Simulation summary

Formula	Symmetry	Case	Functional	Remark	Result
LN-type SnZnO$_{3}$	-	-	PBEsol	-	hole mass (harmonic mean over directions) 2.201 m_e
TaWS8	P422	-	PBE	-	elastic constant C33 184.2 GPa; elastic constant C44 36.30 GPa
InGa2AlAs4	P-4m2	-3.6% uniaxial strain along [100], other dimensions held	PW91	doubtful: the gap is so narrow that the bands may be inverted	hole mass (harmonic mean over directions) 0.055 m_e
AlNO4	P3121	+4.5% shear strain between [0001] and [1-100]	GLLB-SC	doubtful	hole mass (harmonic mean over directions) 5.936 m_e
trigonal InCuCo	P3m1	biaxial ε$_{∥}$ = +1%, (0001) plane	LDA	-	volume 13 Å³ per atom
hexagonal In$_{2}$Cu$_{2}$AgNi	P$\bar{6}$m2	under 1.5 GPa pressure	PBE	-	density of states within about 0.2 eV of the Fermi level 0.323 states/eV per atom
hexagonal Mn$_{2}$Hf	P6$_{3}$/mmc	(11$\bar{2}$0) plane strained biaxially by +2%, remaining dimensions unchanged	LAK	-	theoretical band gap 0.0 eV
orthorhombic Sn$_{8}$NiSb	C222	-	MACE-MPA-0 (machine-learned potential)	without LO-TO splitting	top optical phonon 158 cm⁻¹